Calculations on alpha-BeCl$_{2}$ [Ibam, no. 72] with r2SCAN+D3(BJ) yield a longest distance from Be to its first shell of neighbours of 2.025 Å.